When AsSTe₂Y₄ in P2/m is calculated with r²SCAN+rVV10, the resistivity times mean free path along worst axis is 46.2 ×10⁻¹⁶ Ω m². We ran r²SCAN on AsCoGePt in P3m1 and found that its resistivity times mean free path along worst axis is 17.1 ×10⁻¹⁶ Ω m².